We ran DFT-PBEsol on ZrScAg<sub>8</sub> (C2/m, #12) and found that its ⟨d<sub>NN</sub>⟩ (Sc site, 12-fold coordination) is 2.936 Å.